Computed values

We ran DFT-PBEsol on Ga diffusion along the Σ5 (310)[001] symmetric tilt grain boundary in fcc Rh (remark: the same calculation in r2SCAN missed its lab check) and found that its segregation energy from its most stable site in bulk Rh (negative if bound) is -0.35 eV.